When monoclinic sodium silver gadolinium bromide Na2AgGdBr6 [P21/c, No. 14] is calculated with r2SCAN+rVV10 (remark: the magnetic order is undecided), the maximum atomic magnetic moment μ_max is 6.96 Bohr magnetons, the magnetisation μ0M is 0.29 T and the energy of the lowest non-ferromagnetic order relative to the ferromagnetic state is 0.0 meV per magnetic atom. We ran a learned potential (on structures that it relaxed and DFT didn't) on tetragonal Na-Ca-Bi compound NaCaBi2 [P4/mmm, No. 123] (ion: Bi, by: vacancy, directions: 1) and found that its ML-potential V_Bi hopping barrier E_mig for the easiest percolating pathway is 0.62 eV. When BaZn(CN2)2 [Pbca] is calculated with r2SCAN+rVV10, the shear modulus μ is 21 GPa and the Young's modulus E is 56 GPa. We ran an optimally tuned hybrid on bromellite (BeO) and found that its calculated band gap is 11.39 eV. Experimentally, it has a band gap of 10.59 eV (ground-state structure, not zinc-blende; at Γ). When cubic nickel rhodium germanide Ni3RhGe8(111) [Pm-3m, No. 221] (spin polarisation off) is calculated with RPBE, the workfunction is 4.30 eV. We ran RPBE on cubic Ni-Cu compound NiCu3(111) [Pm-3m, No. 221] and found that its Ead of H using RPBE is -0.32 eV, its adsorption energy of OH calculated with the RPBE functional is 0.35 eV and its DFT-RPBE adsorption energy of atomic hydrogen minus that of OH is -0.67 eV. When monoclinic Cu2HgSiTe3S [Cm, No. 8] is calculated with HSE06, the calculated minimum direct band gap is 0.91 eV and the calculated Eg (with SOC) is 0.67 eV. We ran HSE06 on monoclinic Cu3ZnNi4V16O48 [C2, No. 5] and found that its calculated band gap is 3.44 eV. We ran r2SCAN on monoclinic lanthanum gallium selenide LaGaSe2 [Pm, No. 6] and found that its optical dielectric constant calculated with r2SCAN is 11.68. When trigonal strontium magnesium tantalum oxide Sr3MgTa2O9(01-11) [P-3m1, No. 164] is calculated with r2SCAN, the surface energy γ is 1.32 J/m². We ran r2SCAN on D03 FeCo3(110) and found that its workfunction is 4.84 eV. We ran r2SCAN on monoclinic Co-Pd compound Co3Pd4 [C2/m, No. 12] and found that its maximum atomic magnetic moment μ_max is 2.24 Bohr magnetons, its magnetisation μ0M is 0.92 T, its magnitude of the spin polarisation of the Fermi-level density of states is 66 % and its energy of the lowest non-ferromagnetic order relative to the ferromagnetic state is 63 meV per magnetic atom.